Computed values

| Compound | Space group | Method | Remark | Theoretical band gap [eV] |
|---|---|---|---|---|
| Sr7MgRu8F48 | P1 | r2SCAN | - | 0.52 |
| KCu2AsS3 | P-1 | DD-RSH-CAM with spin-orbit coupling | - | 2.72 |
| NbNiGe | Pnma | HSE06 | - | 0.00 |
| Zn3BeSe4 | No. 121 | HSE06+D3 | - | 3.13 |
| Nb3W | No. 225 | r2SCAN | - | 0.00 |
| Ti4Nb3Al9 | No. 123 | r2SCAN | - | 0.00 |
| Ag2HgGeTe3S | No. 8 | r2SCAN+rVV10 | - | 0.35 |
| ScCo2Ni2InSn2 | No. 115 | r2SCAN | - | 0.00 |
| ordered Mg0.8Zn0.2Se | No. 36 | HSE06 | - | 3.43 |
| VAl31Bi16Sb16 | No. 5 | r2SCAN+rVV10 | - | 0.84 |
| K2Cu4S3 | No. 12 | HSE06 | - | 1.12 |
| MgCoAl2 | No. 63 | r2SCAN | - | 0.00 |
| Sr16Co7ScNb8O48 | No. 225 | HSE06 | - | 3.73 |
| BiVO4 | No. 60 | DD-r2SCANH with spin-orbit coupling | - | 3.92 |
| stenonite (Sr2Al(CO3)F5) | - | HSE06 | - | 7.45 |
| InAsTe3 | No. 36 | rev-vdW-DF2 | - | 0.20 |
| TlBa7(O2)8 | No. 42 | PBE0 | - | 1.85 |
| NiGa2Se4 | P-3m1 | r2SCAN | - | 0.90 |
| Ba3AlAs3 | Cmce | HSE06 | - | 1.25 |
| tetragonal Ruddlesden-Popper Sr3Hf2O7 | I4/mmm | HSE06 | - | 5.27 |
| PtGe15Te8Se8 | No. 1 | HSE06 | - | 0.51 |
| AuCu3-type NdPt3 | - | LDA | 4f levels left out | 0.00 |
| Pb4Bi2S7 | No. 166 | G0W0 with spin-orbit coupling | - | 0.65 |
| Zr15TcO32 | No. 1 | HSE06 | - | 3.66 |